Simulation summary

## Si at the Σ5(001) twist GB in fcc Ir, 1.35 solute atoms per nm²
PBEsol results
remark: the same calculation in r2SCAN missed its lab check
segregation energy from its most stable site in bulk Ir (negative if bound) (most stable site): -0.77 eV